First-principles data

PET-OMat-S (machine-learned potential) run on Ag3BiSe4 (space group I-42m) finished: lowest Γ-point phonon frequency excluding acoustic modes (imaginary reported as negative) = 34.91 1/cm
MACE-MPA-0+D3(BJ) (machine-learned potential) run on Bi2 In1 La1 O6 (space group R3) finished: lowest Γ-point phonon frequency excluding acoustic modes (imaginary reported as negative) = 75.93 1/cm